DFT results

| Crystal | Case | Theory | Remark | Result |
|---|---|---|---|---|
| zinc-blende-type AlN alloyed with Ca and Si at cation fractions of 25% and 25%, respectively | fully relaxed, single Al24Ca12Si12N48 SQS | DFT-PBEsol | not checked against measurements | lattice constant a 4.526 Å |
| polar orthorhombic (Pca21) ZrO2 with Mg on 6.25% of the cation sites and compensating vacancies on 3.12% of the O sites | fully relaxed, single Zr30Mg2O62 SQS | DFT-HSE06 | not checked against measurements | lattice constant a 5.241 Å; lattice constant b 5.062 Å; lattice constant c 5.094 Å |
| Lu-substituted wurtzite AlN (8.33% cation-site substitution) | (0001) film, +1% epitaxial strain, one Al44Lu4N48 SQS supercell | DFT (LDA) | not checked against measurements | lattice constant a 3.171 Å; lattice constant c 4.935 Å |
| lanthanum- and scandium-doped Pca2_1 Hf0.5Zr0.5O2 with the two dopants on 6.25% and 6.25% of the cation sites respectively and 3.12% of the O sites vacant for charge compensation | fully relaxed, single Hf14Zr14La2Sc2O62 SQS | DFT (LDA) | not checked against measurements; the polar phase is strongly distorted | lattice constant a 5.168 Å; lattice constant b 5.039 Å; lattice constant c 5.079 Å |
| r-TiO2 (rutile phase) | (110) film at -2% biaxial strain, space group Imma, the ideal rutile cell's axes a ≤ b | DFT-PBEsol | not checked against measurements | lattice constant a 4.580 Å; lattice constant b 4.580 Å; lattice constant c 2.880 Å; volume per formula unit 30.19 Å³; largest deviation of a cell angle from 90° 2.0 degrees |
| rutile TiO2 with 2 Sc for Ti and 1 O vacancy in 8 formula units | lowest arrangement found, (101) film clamped to the lattice of RuO2, space group P1, the ideal rutile cell's axes | r2SCAN+rVV10 | not checked against measurements | lattice constant a 4.617 Å; lattice constant b 4.469 Å; lattice constant c 3.080 Å; volume per formula unit 31.69 Å³; largest deviation of a cell angle from 90° 3.3 degrees |
| Ga-substituted wurtzite Al0.75Sc0.25N (16.7% cation-site substitution) | (0001) film, -2% epitaxial strain, one Al28Sc12Ga8N48 SQS supercell | r2SCAN+rVV10 | not checked against measurements | lattice constant a 3.163 Å; lattice constant c 5.146 Å |
| wurtzite GaN with Mg on 8.33% of the cation sites and O on 8.33% of the anion sites | stress-free, one quasi-random Ga44Mg4N44O4 cell | r2SCAN+rVV10 | not checked against measurements | lattice constant a 3.188 Å; lattice constant c 5.179 Å |
| anatase polymorph of TiO2 with 1 O-site vacancy and substitution of 2 Ti by Sc per 16 formula units | most favorable arrangement found, cell and ions relaxed, space group Pm, axes referred to ideal anatase, a ≤ b | r2SCAN+rVV10 | not checked against measurements | lattice constant a 3.786 Å; lattice constant b 3.793 Å; lattice constant c 9.717 Å; volume per formula unit 34.89 Å³; largest deviation of a cell angle from 90° 0.2 degrees |
| anatase polymorph of TiO2 with 1 O-site vacancy and substitution of 1 Ti by Pb per 12 formula units | lowest-energy config. found, stress σ = 0, s.g. P1, ideal anatase axes a ≤ b | DFT-PBEsol | not checked against measurements; the anatase cell is partly reconstructed | lattice constant a 3.481 Å; lattice constant b 3.725 Å; lattice constant c 10.835 Å; volume per formula unit 35.10 Å³; largest deviation of a cell angle from 90° 2.5 degrees |
| (Mg, Ti)-codoped Al0.67Sc0.33N in the rocksalt structure (8.33% and 8.33% of cation sites, respectively) | fully relaxed, single Al24Sc16Ti4Mg4N48 SQS | r2SCAN+rVV10 | not checked against measurements | lattice constant a 4.250 Å |
| wurtzite AlN with Si on 6.25% of the cation sites and compensating vacancies on 2.08% of the cation sites | (0001) film at +3% biaxial strain, one quasi-random Al44Si3N48 cell | DFT-PBEsol | not checked against measurements | lattice constant a 3.197 Å; lattice constant c 4.877 Å |